triclinic C6H22Cl4N2Sn in #2 was studied in PET-MAD-S 1.6+D3(BJ) (machine-learned potential), where its ΔE_f equals -0.38 eV per atom.

Within BLYP, tetragonal SrPt2GaAl in #119 (remark: doubtful: it includes the strain energy of another functional's geometry) is found to have a ΔE_f of -1.01 eV per atom.

tetragonal Zr2Ta5 in #139 was studied in MACE-MPA-0 (machine-learned potential), where its ΔE_f equals 0.04 eV per atom.

monoclinic Cu2CdIn2Se5 in #8 was studied in PBEsol+D3(BJ) (remark: doubtful: it includes the strain energy of another functional's geometry), where its ΔE_f equals -0.34 eV per atom.

Within SCAN, orthorhombic Al4Sb3Se in #65 (remark: doubtful: it includes the strain energy of another functional's geometry) is found to have a ΔE_f of -0.09 eV per atom.

rhombohedral NiCo2TiO6 in #146 was studied in r2SCAN meta-GGA, where its ΔE_f equals -1.82 eV per atom.

tetragonal Sc2MnAgC in #123 was studied in r2SCAN meta-GGA (remark: not the ground state; doubtful), where its ΔE_f equals -0.44 eV per atom.

trigonal InAlPAs in #156 was studied in AM05, where its ΔE_f equals -0.30 eV per atom.

Within GGA-PBEsol, cubic Cu3AuTe2 in #214 is found to have a ΔE_f of 0.09 eV per atom.

Sb3S4 in R-3m was studied in HSE06 hybrid DFT (remark: doubtful: it includes the strain energy of another functional's geometry), where its ΔE_f equals -0.03 eV per atom.

Within vdW-DF, orthorhombic Ga6AlSb3As4 in #44 (remark: doubtful: it includes the strain energy of another functional's geometry) is found to have a ΔE_f of -0.25 eV per atom.

rhombohedral MnBO3 in #167 was studied in RPA@r2SCAN (remark: doubtful: it includes the strain energy of another functional's geometry), where its ΔE_f equals -2.27 eV per atom.

Within AM05, tetragonal Co2PdFe9 in #123 (remark: doubtful: it includes the strain energy of another functional's geometry) is found to have a ΔE_f of 0.03 eV per atom.

tetragonal Nb3Te2 in #139 was studied in rev-vdW-DF2, where its ΔE_f equals -0.34 eV per atom.

tetragonal BaAgZn6 in #123 was studied in HSE06 hybrid DFT (remark: doubtful: it includes the strain energy of another functional's geometry), where its ΔE_f equals -0.06 eV per atom.

Within PET-OMAD-S (machine-learned potential), Pt5InAl4 in P4/mmm is found to have a ΔE_f of -0.84 eV per atom.

Within DFT-LDA, orthorhombic C2H6Cl5SeTa in #36 (remark: doubtful: it includes the strain energy of another functional's geometry) is found to have a ΔE_f of -0.74 eV per atom.

Within RPA@r2SCAN, rhombohedral TiNbN2 in #166 is found to have a ΔE_f of -1.42 eV per atom.

tetragonal Co2Pt2PdNi in #99 was studied in r2SCAN meta-GGA (remark: doubtful: it includes the strain energy of another functional's geometry), where its ΔE_f equals -0.07 eV per atom.

rhombohedral BaPbBr in #166 was studied in rev-vdW-DF2, where its ΔE_f equals -1.46 eV per atom.

trigonal GeSn3S7Te in #156 was studied in r2SCAN+rVV10, where its ΔE_f equals -0.40 eV per atom.

HfTa2CrC4 in C2/m was studied in SOGGA (remark: doubtful: it includes the strain energy of another functional's geometry), where its ΔE_f equals -0.50 eV per atom.

tetragonal Mg3Hg2Se5 in #119 was studied in GGA-PBEsol, where its ΔE_f equals -0.80 eV per atom.

Within DFT-LDA, rhombohedral TaNb2W4Cu in #166 (remark: doubtful: it includes the strain energy of another functional's geometry) is found to have a ΔE_f of 0.12 eV per atom.

rhombohedral TiW2Mo3Co7 in #160 was studied in r2SCAN meta-GGA, where its ΔE_f equals 0.03 eV per atom.

Within BLYP, Cs2RuCl2Br4 in I4/mmm (remark: doubtful: it includes the strain energy of another functional's geometry) is found to have a ΔE_f of -1.33 eV per atom.

triclinic La4InGa3O12 in #2 was studied in GGA-PBEsol, where its ΔE_f equals -2.75 eV per atom.

Within GGA-PBEsol, Mn3Ge in Pm-3n is found to have a ΔE_f of -0.08 eV per atom.

Within SevenNet-l3i5 (machine-learned potential), tetragonal Sc2AgGa2 in #127 is found to have a ΔE_f of -0.50 eV per atom.

Hf4MoC2N3 in I4mm was studied in SevenNet-l3i5 (machine-learned potential), where its ΔE_f equals -1.25 eV per atom.

Within HSE06+D3(BJ), monoclinic WPtS2Se2 in #8 (remark: doubtful: it includes the strain energy of another functional's geometry) is found to have a ΔE_f of -0.30 eV per atom.

trigonal Ga2AlN2Sb in #156 was studied in HSE06 hybrid DFT (remark: doubtful: it includes the strain energy of another functional's geometry), where its ΔE_f equals -0.45 eV per atom.